DFT results

Crystal  System  Method  Shortest distance from the molecule's N to the surface's Mo [Å]  Shortest distance from the molecule's C to the surface's Mo [Å]  Elongation of the molecule's most stretched C-N bond on adsorption [%]  Net Bader charge of the adsorbed molecule [e]
Mo(110) (clean surface)  1,2,4-triazole adsorbed, A = 1.12 nm² per cell  r2SCAN+rVV10  2.11  2.42  11  -1.12